{"formula": "amorphous-phase InGaZnO4", "case": "interstitial H (charge 0; as H on metal; nearest metals Zn at 1.9 Å, In at 2.7 Å, Ga at 2.9 Å, Ga at 3.2 Å and In at 3.2 Å)", "xc": "HSE06 on r²SCAN geometries", "remark": "not checked against measurements; a learned potential made the glass; the structure isn't a minimum in HSE06; this form is never the stable one in HSE06", "second-moment width √M2 of the full In, Ga and H ESR hyperfine envelope [mT]": 22.0, "residual In, Ga and H hyperfine-induced ESR width without the dominant nucleus (SD of the full spectrum about its centre) [mT]": 7.7, "spin PR (fraction of the ~170-atom supercell)": 0.022}